Br⁻ production by DEA to gas-phase YCl$_2$Br with YCl$_2$ as the neutral fragment by CCSD(T)//ωB97X-D3(BJ) (remark: not checked against measurements) => thermodynamic threshold energy at 0 K 1.38 eV